Calculated properties

| Crystal | Symmetry | Functional | Interband ε$_2$ at 0.5 eV | Interband ε$_2$ at 0.75 eV | Interband ε$_2$ at 1 eV | Interband ε$_2$ at 1.25 eV | Interband ε$_2$ at 1.5 eV | Interband ε$_2$ at 2 eV |
|---|---|---|---|---|---|---|---|---|
| Sc2Pt5Ga | Pbam | r²SCAN | 39 | 25 | 19 | 21 | 26 | 36 |